Computed values

NaMn2Cr3S8 (R3m) by r2SCAN → nearest-neighbour Mn–S distance 2.34 Å, nearest-neighbour Cr–S distance 2.37 Å, nearest-neighbour Na–S distance 2.50 Å
Ca3C3Br2 (Cmcm) by r2SCAN → distance between nearest carbon atoms 1.33 Å, nearest-neighbour Ca–C distance 2.51 Å, nearest-neighbour Ca–Br distance 2.88 Å
NaZnHf2F11 (C2/m) by r2SCAN → nearest-neighbour Hf–F distance 1.95 Å, nearest-neighbour Zn–F distance 2.02 Å, nearest-neighbour Na–F distance 2.19 Å
Nb3Cu2 (I4/mmm) by r2SCAN → distance between nearest copper atoms 2.62 Å, nearest-neighbour Nb–Cu distance 2.68 Å, distance between nearest niobium atoms 2.80 Å
C16H15BrN2O2 (P21) by r2SCAN+rVV10 → nearest-neighbour C–Br distance 1.91 Å
Zn2VO4 (Imma) by r2SCAN+U → nearest-neighbour V–O distance 1.87 Å, nearest-neighbour Zn–O distance 1.96 Å
FeCuP (P4/nmm) by r2SCAN → nearest-neighbour Fe–P distance 2.24 Å, nearest-neighbour Cu–P distance 2.26 Å
RbAgZrSe3 (P2_1/m) by r2SCAN+rVV10 → nearest-neighbour Ag–Se distance 2.60 Å, nearest-neighbour Zr–Se distance 2.64 Å, nearest-neighbour Rb–Se distance 3.38 Å
Y3In4 (Immm) by r2SCAN → distance between nearest indium atoms 2.81 Å, nearest-neighbour Y–In distance 3.20 Å
Y2Pd3GaSi4 (P-4m2) by r2SCAN → nearest-neighbour Pd–Si distance 2.38 Å, nearest-neighbour Ga–Si distance 2.52 Å, nearest-neighbour Y–Si distance 3.06 Å
ScZr2Fe3 (P4/mmm) by r2SCAN → nearest-neighbour Zr–Fe distance 2.74 Å, nearest-neighbour Sc–Fe distance 2.81 Å
C18H20CuN2O10S2 (P-1) by r2SCAN+rVV10 → nearest-neighbour H–O distance 1.05 Å, nearest-neighbour H–C distance 1.08 Å, nearest-neighbour C–O distance 1.22 Å, nearest-neighbour N–C distance 1.33 Å, distance between nearest carbon atoms 1.38 Å, nearest-neighbour O–S distance 1.53 Å